amorphous InGaO_x (In/Ga = 2/1), O atom (bonded to 2 In and 2 Ga at 1.88 to 2.45 Å), defect-free, quenched sample 7 | r²SCAN with semicore states (remark: such values missed their lab check; a learned potential made the glass) | ¹⁷O quadrupole coupling C_Q (eQV_zz/h): -2.08 MHz
amorphous In-Ga-Zn oxide (In:Ga:Zn = 5:1:3), O atom (bonded to 3 In and 1 Zn at 2.12 to 2.19 Å), defect-free, quenched sample 5 | r²SCAN with semicore states (remark: such values missed their lab check; a learned potential made the glass) | ¹⁷O quadrupole coupling C_Q (eQV_zz/h): 2.15 MHz
amorphous InGaO_x (In/Ga = 1/2), O atom (bonded to 1 In and 2 Ga; 3.23 Å from the defect) at interstitial H (charge -1; as H on metal; nearest metals Ga at 1.7 Å, In at 1.9 Å, In at 2.4 Å, Ga at 2.9 Å and Ga at 3.4 Å) | HSE06 on r²SCAN geometries (remark: such values missed their lab check; a learned potential made the glass; usually not the lowest form at this charge) | ¹⁷O quadrupole coupling C_Q (eQV_zz/h): 5.55 MHz
amorphous InZnO_x (In/Zn = 5/1), O atom (neighbours Zn at 2.00 Å (which has 4 O), In at 2.11 Å (5 O), In at 2.19 Å (6 O), In at 2.41 Å (5 O); 3.24 Å from the defect) at an O vacancy (charge 0; the missing O was bonded to 3 In; nearest metals In at 1.7 Å, In at 1.8 Å, In at 2.1 Å, In at 3.5 Å and In at 3.8 Å) | r²SCAN (remark: such values missed their lab check; a learned potential made the glass; it may ionize in a larger cell) | ¹⁷O quadrupole coupling C_Q (eQV_zz/h): 1.13 MHz | EFG tensor asymmetry: 0.25
a-In–Ga–Zn–O with cation ratio In:Ga:Zn = 1:1:4, O atom (bonded to 2 In and 2 Zn; 3.44 Å from the defect) at an O vacancy (charge +2; the missing O was bonded to 1 In and 3 Zn; nearest metals Zn at 1.8 Å, Zn at 2.0 Å, Zn at 2.2 Å, In at 2.4 Å and Ga at 3.5 Å) | HSE06 on r²SCAN geometries (remark: such values missed their lab check; a learned potential made the glass) | ¹⁷O quadrupole coupling C_Q (eQV_zz/h): -2.07 MHz
amorphous InZnO_x (In/Zn = 1/5), O atom (bonded to 4 Zn; 3.09 Å from the defect) at an O vacancy with one H 3.5 Å away (charge -1; as H on metal; the missing O was bonded to 1 In and 3 Zn; the metals nearest to the vacant site are In at 1.6 Å, Zn at 1.9 Å, Zn at 2.6 Å, Zn at 2.6 Å and Zn at 3.0 Å) | LAK on r²SCAN geometries (remark: such values missed their lab check; a learned potential made the glass; metals trap two of the electrons, and in HSE06 such forms are almost never as stable as charge +1; includes a lasting rearrangement of the glass) | ¹⁷O quadrupole coupling C_Q (eQV_zz/h): 2.72 MHz
amorphous Ga-Zn oxide (Ga:Zn = 1:1), O atom (bonded to 1 Ga and 2 Zn at 1.80 to 1.94 Å), defect-free, quenched sample 8 | r²SCAN with semicore states (remark: such values missed their lab check; a learned potential made the glass) | ¹⁷O quadrupole coupling C_Q (eQV_zz/h): 4.09 MHz
a-In–Ga–Zn–O with cation ratio In:Ga:Zn = 10:1:1, O atom (of a hydroxyl; neighbours Zn at 1.93 Å (which has 5 O), In at 2.08 Å (6 O); H at 0.996 Å; 1.0 Å from the defect) at interstitial H (charge +1; as a hydroxyl; nearest metals In at 2.6 Å, In at 2.6 Å, Zn at 2.7 Å, In at 2.8 Å and In at 3.3 Å) | LAK on r²SCAN geometries (remark: such values missed their lab check; a learned potential made the glass; the sign means little, as η is near 1) | ¹⁷O quadrupole coupling C_Q (eQV_zz/h): -4.07 MHz | EFG tensor asymmetry: 0.89
InGaZnO4 in a low-density amorphous state at 5.24 g/cm³, O atom (bonded to 2 In and 1 Ga; 3.83 Å from the defect) at interstitial H (charge +1; as a hydroxyl; nearest metals Zn at 2.4 Å, Zn at 2.4 Å, Zn at 2.7 Å, In at 2.8 Å and Ga at 2.9 Å) | LAK on r²SCAN geometries (remark: such values missed their lab check; a learned potential made the glass; includes a lasting rearrangement of the glass) | ¹⁷O quadrupole coupling C_Q (eQV_zz/h): 3.97 MHz
amorphous In-Ga-Zn oxide (In:Ga:Zn = 2:1:1), O atom (bonded to 2 In and 1 Zn; 3.92 Å from the defect) at an O vacancy with one H 2.9 Å away (charge -1; as H on metal; the missing O was bonded to 2 In, 1 Ga and 1 Zn; the metals nearest to the vacant site are Ga at 1.6 Å, In at 1.9 Å, Zn at 2.3 Å, In at 2.3 Å and Zn at 3.0 Å) | r²SCAN (remark: such values missed their lab check; a learned potential made the glass; it may ionize in a larger cell; metals trap two of the electrons, and in HSE06 such forms are almost never as stable as charge +1) | ¹⁷O quadrupole coupling C_Q (eQV_zz/h): 5.30 MHz | EFG tensor asymmetry: 0.74
amorphous InZnO_x (In/Zn = 2/1), O atom (bonded to 2 In and 1 Zn; 3.58 Å from the defect) at an O vacancy with one H 4.4 Å away (charge -1; as H on metal; the missing O was bonded to 2 In and 2 Zn; the metals nearest to the vacant site are In at 1.8 Å, In at 2.0 Å, Zn at 2.2 Å, Zn at 3.2 Å and In at 3.5 Å) | LAK on r²SCAN geometries (remark: such values missed their lab check; a learned potential made the glass; the structure isn't a minimum in HSE06; it may ionize in a larger cell; metals trap two of the electrons, and in HSE06 such forms are almost never as stable as charge +1) | ¹⁷O quadrupole coupling C_Q (eQV_zz/h): 3.22 MHz
amorphous GaZnO_x (Ga/Zn = 2/1), O atom (bonded to 2 Ga and 1 Zn; 3.07 Å from the defect) at interstitial H (charge +1; as a hydroxyl; nearest metals Ga at 2.5 Å, Ga at 2.6 Å, Ga at 2.7 Å, Zn at 2.9 Å and Ga at 2.9 Å) | HSE06 on r²SCAN geometries (remark: such values missed their lab check; a learned potential made the glass; includes a lasting rearrangement of the glass) | ¹⁷O quadrupole coupling C_Q (eQV_zz/h): 5.14 MHz
amorphous GaZnO_x (Ga/Zn = 1/5), O atom (bonded to 4 Zn; 3.34 Å from the defect) at an O vacancy holding two H (charge 0; as two H on metals; the missing O was bonded to 4 Zn; nearest metals Zn at 1.6 Å, Zn at 2.1 Å, Zn at 2.1 Å, Zn at 2.7 Å and Zn at 3.5 Å) | HSE06 on r²SCAN geometries (remark: such values missed their lab check; a learned potential made the glass; includes a lasting rearrangement of the glass) | ¹⁷O quadrupole coupling C_Q (eQV_zz/h): -1.86 MHz
a-In–Ga–Zn–O with cation ratio In:Ga:Zn = 3:2:1, O atom (bonded to 3 In and 1 Ga; 3.98 Å from the defect) at interstitial H (charge -1; as a hydroxyl; nearest metals Zn at 2.2 Å, Zn at 2.4 Å, Zn at 2.5 Å, In at 3.0 Å and In at 3.1 Å) | HSE06 on r²SCAN geometries (remark: such values missed their lab check; a learned potential made the glass; the structure isn't a minimum in HSE06; it may ionize in a larger cell; metals trap two of the electrons, and in HSE06 such forms are almost never as stable as charge +1; the sign means little, as η is near 1) | ¹⁷O quadrupole coupling C_Q (eQV_zz/h): -2.61 MHz
a-In–Ga–Zn–O with cation ratio In:Ga:Zn = 5:1:6, O atom (bonded to 2 In, 1 Ga and 1 Zn; to 3 In and 1 Zn without the defect; 3.62 Å from the defect) at interstitial H (charge +1; as a hydroxyl; nearest metals Ga at 2.4 Å, In at 2.6 Å, Zn at 2.9 Å, In at 3.1 Å and In at 3.2 Å) | HSE06 on r²SCAN geometries (remark: such values missed their lab check; a learned potential made the glass) | ¹⁷O quadrupole coupling C_Q (eQV_zz/h): 2.61 MHz
a-In–Ga–Zn–O with cation ratio In:Ga:Zn = 1:2:1, O atom (bonded to 1 In, 1 Ga and 1 Zn; 3.52 Å from the defect) at interstitial H (charge +1; as a hydroxyl; nearest metals Ga at 2.4 Å, Ga at 2.5 Å, In at 2.6 Å, Ga at 2.7 Å and In at 3.0 Å) | LAK on r²SCAN geometries (remark: such values missed their lab check; a learned potential made the glass) | ¹⁷O quadrupole coupling C_Q (eQV_zz/h): 5.01 MHz